SrTa2S4 (space group Imm2, no. 44) was studied in DFT (PBEsol), where its constant-volume pressure rise per kelvin at 300 K from DFT-PBEsol equals 1.82 MPa/K. CeRuC2 (space group Cmcm, no. 63) was studied in DFT (PBEsol), where its constant-volume pressure rise per kelvin at 300 K from DFT-PBEsol equals 3.35 MPa/K. Within DFT (PBEsol), PaScOs2 (space group Fm-3m, no. 225) is found to have a constant-volume pressure rise per kelvin at 300 K from DFT-PBEsol of 3.88 MPa/K and an absolute value of the mean linear thermal expansion coefficient at 300 K (PBEsol) of 7.0 10⁻⁶/K. ScZrGaN (space group P63mc) was studied in DFT (PBEsol), where its constant-volume pressure rise per kelvin at 300 K from DFT-PBEsol equals 3.03 MPa/K.